DFT results

- Ir (001)/CaWO4 (001): r²SCAN+rVV10 equilibrium interface separation deq 1.87 Å
- HfS2 (0001) on an InGaP2 (100) [zincblende (110)] substrate: r²SCAN+rVV10 ideal work of separation (W_sep) 0.247 J m⁻², minimum interfacial distance 3.14 Å, dipole-induced potential shift at the interface 0.119 eV
- Sr dissolved in Cu at 800 K: r²SCAN Gibbs energy of GB segregation -1.95 eV, solute segregation energy at the strongest trapping site -2.33 eV, volume change per dissolved impurity atom 20.6 Å3
- zirconium telluride Zr5Te4 [I4/m]: r²SCAN crystallographic density Dx 7.01 g/cm³, ΔE vs. competing phases -21 meV atom⁻¹, cohesive energy Ec 5.13 eV atom⁻¹, DOS at the Fermi level 0.62 per eV per atom
- Ga0.1875In0.8125As/In0.0625Al0.6875Ga0.25As0.5625Sb0.4375 interface grown on InP(001): HSE06 + SOC Ec(In0.0625Al0.6875Ga0.25As0.5625Sb0.4375) - Ec(In0.8125Ga0.1875As) 1.11 eV, Ev(In0.8125Ga0.1875As) - Ev(In0.0625Al0.6875Ga0.25As0.5625Sb0.4375) 0.00702 eV, theoretical band gap Eg of Ga0.1875In0.8125As 0.421 eV, theoretical band gap Eg of In0.0625Al0.6875Ga0.25As0.5625Sb0.4375 1.54 eV
- In0.5Al0.125Ga0.375As/In0.6875Al0.3125As0.1875P0.8125 interface grown on InP(001): HSE06 + SOC Ec(In0.6875Al0.3125As0.1875P0.8125) - Ec(In0.5Al0.125Ga0.375As) 0.511 eV, Ev(In0.5Al0.125Ga0.375As) - Ev(In0.6875Al0.3125As0.1875P0.8125) 0.361 eV, theoretical band gap Eg of In0.5Al0.125Ga0.375As 0.825 eV, theoretical band gap Eg of In0.6875Al0.3125As0.1875P0.8125 1.70 eV
- hexagonal Co (0001) on a PbClF (001) substrate, lattice match 2: r²SCAN+rVV10 minimum interfacial distance 2.37 Å, dipole-induced potential shift at the interface 0.581 eV
- monolayer InSe on IrO2(110): r²SCAN+rVV10 with HSE06 band edges (remark: this method failed a lab check: a barrier's change between two contacts, against spectra) Schottky barrier Φn 0.921 eV, Schottky barrier Φp 1.49 eV
- Fm-3m Cs2ZrCl6(110) on P21/m HfSe3(001): r²SCAN+rVV10 with HSE06 band edges Ev(Cs2ZrCl6) - Ev(HfSe3) -2.45 eV, Ec(Cs2ZrCl6) - Ec(HfSe3) 1.65 eV
- HfSe2 (0001) on a TeO2 (110) substrate: r²SCAN+rVV10 with HSE06 band edges Ev(HfSe2) - Ev(TeO2) -0.0223 eV, Ec(HfSe2) - Ec(TeO2) -3.15 eV
- NaF (100) on a K2PtCl6 (100) substrate, lattice match 2: r²SCAN+rVV10 with HSE06 band edges Ev(NaF) - Ev(K2PtCl6) -2.38 eV, Ec(NaF) - Ec(K2PtCl6) 3.54 eV
- Fm-3m MgS(100) on P-31m SrSb2O6(10-12): r²SCAN+rVV10 ideal work of separation (W_sep) 1.05 J m⁻², minimum interfacial distance 1.98 Å, dipole-induced potential shift at the interface -0.495 eV
- In0.8125Ga0.1875As0.5625P0.4375/Al0.6875In0.3125As interface grown on InP(001): HSE06 + SOC Ec(In0.3125Al0.6875As) - Ec(In0.8125Ga0.1875As0.5625P0.4375) 0.692 eV, Ev(In0.8125Ga0.1875As0.5625P0.4375) - Ev(In0.3125Al0.6875As) 0.137 eV, theoretical band gap Eg of In0.8125Ga0.1875As0.5625P0.4375 0.880 eV, theoretical band gap Eg of Al0.6875In0.3125As 1.71 eV
- P6/mmm TaB2(10-11) on R-3c InF3(10-14), fit 2: r²SCAN+rVV10 with HSE06 band edges (remark: this method failed a lab check: a barrier's change between two metals on one substrate) Schottky barrier Φn 1.14 eV, Schottky barrier Φp 5.30 eV
- P4/nmm BiOCl(001) on Fm-3m BaS(100): r²SCAN+rVV10 ideal work of separation (W_sep) 0.285 J m⁻², minimum interfacial distance 3.25 Å, dipole-induced potential shift at the interface 0.655 eV
- CoSi2 (111) on a CaMg2Bi2 (0001) substrate: r²SCAN+rVV10 (remark: this method failed a lab check: work of separation) ideal work of separation (W_sep) 1.18 J m⁻²